Simulation summary

LAK on r2SCAN geometries predicts that an O atom (bonded to 1 In, 1 Ga and 2 Zn; to 1 In, 1 Ga and 1 Zn without the defect; 3.53 Å from the defect) at interstitial H (charge -1; as a hydroxyl; nearest metals Zn at 2.5 Å, Ga at 2.8 Å, In at 2.9 Å, Zn at 3.0 Å and Ga at 3.1 Å) in amorphous InGaZnO4 (cooled at 270 K/ps) (remark: such values missed their lab check; a learned potential made the glass; metals trap two of the electrons, and in HSE06 such forms are almost never as stable as charge +1; includes a lasting rearrangement of the glass) has a ¹⁷O QCC (C_Q) of 3.19 MHz.